{"compound": "ordered Mg0.5Zn0.5S", "space_group": "Pna21, No. 33", "system": "(100) slab, outermost layer MgZnS2, subsurface MgZnS2, from the bulk band edges", "method": "HSE06 hybrid DFT", "valence band maximum below the vacuum level [eV]": 7.0}
{"compound": "Na3GeTe3", "space_group": "P21/c, No. 14", "system": "(100) slab, outermost layer Na, subsurface Te, from the bulk band edges", "method": "r²SCAN+rVV10", "valence band maximum below the vacuum level [eV]": 4.5}
{"compound": "CaBi2O6", "space_group": "P-31m, No. 162", "system": "(11-21) slab, outermost layer a half-occupied layer of Bi, subsurface O, from the bulk band edges", "method": "r2SCAN meta-GGA", "valence band maximum below the vacuum level [eV]": 6.8}
{"compound": "ramanite-(Rb) (RbB5O6(OH)4·2H2O)", "system": "(100) slab, outermost layer H, subsurface O, O (out of O2H), OH (out of O2H), B, B and O, from the bulk band edges", "method": "HSE06 hybrid DFT", "valence band maximum below the vacuum level [eV]": 8.5}
{"compound": "Ba3MgGeN4", "space_group": "Pnna, No. 52", "system": "(011) slab, outermost layer Ge, subsurface BaN, from the bulk band edges", "method": "HSE06 hybrid DFT", "valence band maximum below the vacuum level [eV]": 3.6}
{"compound": "NbIrS4", "space_group": "Pmn21, No. 31", "system": "(013) slab, outermost layer S, subsurface S, NbS (out of Nb2S), a half-occupied layer of S, S, IrS (out of IrS2), Nb, S and Ir2S2, from the bulk band edges", "method": "r²SCAN+rVV10", "valence band maximum below the vacuum level [eV]": 5.9}
{"compound": "gallium iodate", "space_group": "P63, No. 173", "system": "(10-10) slab, outermost layer O, subsurface O, I and O, from the bulk band edges", "method": "HSE06 hybrid DFT", "valence band maximum below the vacuum level [eV]": 9.3}
{"compound": "MgMn(CO3)2", "space_group": "R-3, No. 148", "system": "(01-12) slab, outermost layer a half-occupied layer of O, subsurface a half-occupied layer of C2O2, a half-occupied layer of O and MgMn, from the bulk band edges", "method": "HSE06 hybrid DFT", "valence band maximum below the vacuum level [eV]": 8.0}
{"compound": "monoclinic praseodymium scandium borate", "system": "(11-1) slab, outermost layer O, subsurface 2 O, from the bulk band edges", "method": "HSE06 hybrid DFT", "remark": "4f levels left out", "valence band maximum below the vacuum level [eV]": 7.8}
{"compound": "Na2MgSn", "space_group": "P63/mmc", "system": "(10-10) surface, ending in half a plane of Mg over Na2Sn, from the bulk band edges", "method": "HSE06 hybrid DFT", "valence band maximum below the vacuum level [eV]": 2.8}
{"compound": "Mg5NiO6", "space_group": "C2/m, No. 12", "system": "(111) slab, outermost layer Mg2O2, subsurface MgNiO2, from the bulk band edges", "method": "HSE06 hybrid DFT", "valence band maximum below the vacuum level [eV]": 5.8}
{"compound": "Ca2TiO4", "space_group": "Pnma, No. 62", "system": "(110) slab, outermost layer 2 O, subsurface TiO, from the bulk band edges", "method": "r2SCAN meta-GGA", "valence band maximum below the vacuum level [eV]": 7.1}
{"compound": "BaUTiO6", "space_group": "P21/c, No. 14", "system": "(011) slab, outermost layer O, subsurface O and Ba, from the bulk band edges", "method": "HSE06 hybrid DFT", "valence band maximum below the vacuum level [eV]": 6.7}
{"compound": "La2SnS5", "space_group": "Pbam, No. 55", "system": "(010) slab, outermost layer S, subsurface La, from the bulk band edges", "method": "HSE06 hybrid DFT", "valence band maximum below the vacuum level [eV]": 4.6}
{"compound": "AgAuF5", "space_group": "P-1, No. 2", "system": "(010) slab, outermost layer a half-occupied layer of Au, subsurface F, from the bulk band edges", "method": "r2SCAN meta-GGA", "valence band maximum below the vacuum level [eV]": 8.4}
{"compound": "ZnNiP4O12", "space_group": "C2/c, No. 15", "system": "(11-1) slab, outermost layer O (out of PO), subsurface P, O, O (out of ZnO), a half-occupied layer of O and 2 O, from the bulk band edges", "method": "r²SCAN+U", "valence band maximum below the vacuum level [eV]": 9.7}